First-principles data

Task: estimate the r²SCAN result for C4Ta3V (#166).
Answer: formation energy -0.6 eV/atom

Task: estimate the GGA-PBE result for K5P4U (#36).
Answer: density 2.36 g/cm³, energy above competing phases 220 meV/atom, cohesive energy 2.72 eV/atom and states at Fermi level 0.55 per eV per atom

Task: estimate the r²SCAN result for AsNi4Zn3 (#229).
Answer: formation energy -0.2 eV/atom

Q: What does r2SCAN linear response give for FeLaO4Sr (#123)?
A: The magnon bandwidth by linear response is 131 meV, the Curie-Weiss temperature by linear response is -1088 K and the magnon speed by linear response is 49.1 km/s.

Q: What does r²SCAN give for SrNi2 (Fd-3m)?
A: The net magnetic moment is 0.1 μB/atom.

Task: estimate the r2SCAN+rVV10 result for PtPoO4 (P21/m).
Answer: density 8.93 g/cm³, energy above competing phases 102 meV/atom and cohesive energy 4.14 eV/atom

Task: estimate the r²SCAN result for Li2CdSb (Fm-3m).
Answer: net magnetic moment 0.0 μB/atom

Task: estimate the r²SCAN result for Ag2AlLu (#225).
Answer: computed band gap 0.0 eV